DFT results

[transition-state theory on optB88-vdW//r²SCAN+rVV10] pristine W(110), reaction iPrOH → C3H7O* + H* (by C-H scission; iPrOH = isopropanol), surface cell area 1.13 nm², p = 10 Pa (remark: r2SCAN+rVV10 missed its lab check on sticking probabilities; a lower path may exist; with estimated vibrations): decadic logarithm of the rate coefficient in s⁻¹ for reaction out of the adsorbed state at 250 °C = 6.5
[transition-state theory on ωB97M-V//r²SCAN+rVV10] amorphous SiO2 with 4.1 OH per nm², reaction CoCp(CO)2 → Co(C5H5)(CO)* + CO (CoCp(CO)2 = dicarbonyl(cyclopentadienyl)cobalt), 1.45 nm² cell, gas at 10 Pa (remark: r2SCAN+rVV10 missed its lab check on sticking probabilities; one patch of a glass that a learned potential made; the slab has a lower form; with estimated vibrations): decadic logarithm of the rate coefficient in s⁻¹ for reaction out of the adsorbed state at 250 °C = -4.6
[transition-state theory on optB88-vdW//r²SCAN+rVV10] pristine Ru(0001), reaction Ru(chd)(CO)3 → Ru(chd)(CO)2* + CO* (Ru(chd)(CO)3 = tricarbonyl(1,3-cyclohexadiene)ruthenium) at a full inhibitor layer of acetic acid (bound by AcOH → C2H3O2* + ½ H2; 7.6 per nm²), surface cell area 1.57 nm², p = 10 Pa (remark: not checked against measurements; a surface atom is drawn up, over an unknown barrier; from a constrained structure, not a true saddle; the inhibitors move aside, over an unknown barrier; the top may be a constrained point on the way into the layer; with estimated vibrations): decadic logarithm of the rate coefficient in s⁻¹ for reaction out of the adsorbed state at 250 °C = -26.1
[transition-state theory on optB88-vdW//r²SCAN+rVV10] amorphous Al2O3 with 7.2 OH per nm², reaction O-H* + Hf(NMe2)4 → O-Hf(NMe2)3* + HNMe2 (Hf(NMe2)4 = tetrakis(dimethylamido)hafnium) at a full inhibitor layer of butylphosphonic acid (bound by BuPO3H2 + OH* → PC4H10O3* + H2O; 5.4 per nm²), 1.11 nm² cell, gas at 10 Pa (remark: not checked against measurements; from a constrained structure, not a true saddle; one patch of a glass that a learned potential made; the reference layer relaxed to a lower form; the slab has a lower form; with estimated vibrations): decadic logarithm of the rate coefficient in s⁻¹ for reaction out of the adsorbed state at 250 °C = -134.8
[transition-state theory on optB88-vdW//r²SCAN+rVV10] pristine Cu(111), reaction Mo(cht)(CO)3 → Mo(cht)(CO)2* + CO* (Mo(cht)(CO)3 = tricarbonyl(cycloheptatriene)molybdenum), surface cell area 0.88 nm², p = 10 Pa (remark: r2SCAN+rVV10 missed its lab check on sticking probabilities; a higher saddle may lie on the way; the adsorbed molecule has a nearly broken bond): decadic logarithm of the rate coefficient in s⁻¹ for reaction out of the adsorbed state at 250 °C = 8.9
[transition-state theory on rev-vdW-DF2//r²SCAN+rVV10] clean TiN(100), reaction [C4H10O3P]* + Ru(tmm)(CO)3 → [C4H10O3P]Ru(tmm)(CO)2* + CO (Ru(tmm)(CO)3 = tricarbonyl(trimethylenemethane)ruthenium) at a full inhibitor layer of butylphosphonic acid (bound by BuPO3H2 → PC4H10O3* + ½ H2; 5.6 per nm²), less one molecule per cell,, surface cell area 1.78 nm², p = 10 Pa (remark: not checked against measurements; from a constrained structure, not a true saddle; with estimated vibrations): decadic logarithm of the rate coefficient in s⁻¹ for reaction out of the adsorbed state at 250 °C = -29.4
[transition-state theory on ωB97M-V//r²SCAN+rVV10] amorphous HfO2 with 6.7 OH per 100 Å² of surface, reaction [CHO2]* + HfCl4 → Cl* + [CHO2]HfCl3* at a full inhibitor layer of HCOOH (bound by HCOOH + OH* → CHO2* + H2O; 6.7 per nm²), less one molecule per cell,, surface cell area 1.19 nm², p = 10 Pa (remark: not checked against measurements; from a constrained structure, not a true saddle; one patch of a glass that a learned potential made; with estimated vibrations): decadic logarithm of the rate coefficient in s⁻¹ for reaction out of the adsorbed state at 250 °C = 10.3
[transition-state theory on ωB97M-V//r²SCAN+rVV10] amorphous Si3N4 with 4.3 NH2 and 4.3 NH per nm², reaction nPrCOOH → C4H7O2* + H* (by O-H scission, opening one of the surface's Si-N bonds; nPrCOOH = butanoic acid), 1.16 nm² cell, gas at 10 Pa (remark: r2SCAN+rVV10 missed its lab check on sticking probabilities; its edge-sharing tetrahedra may be unusually reactive; one patch of a glass that a learned potential made; the slab has a lower form; with estimated vibrations): decadic logarithm of the rate coefficient in s⁻¹ for reaction out of the adsorbed state at 250 °C = 9.0
[transition-state theory on HSE06-D3(BJ)//r²SCAN+rVV10] amorphous TiO2 with 4.1 OH per nm², reaction MoF6 → MoF5* + F*, 1.46 nm² cell, gas at 10 Pa (remark: r2SCAN+rVV10 missed its lab check on sticking probabilities; a lower path may exist; one patch of a glass that a learned potential made): decadic logarithm of the rate coefficient in s⁻¹ for reaction out of the adsorbed state at 250 °C = 10.3